Computed values

Tl4HClBr2 (P2/m) by GGA-PBEsol -> ⟨dNN⟩ (Tl site, 6-fold coordination) 3.126 Å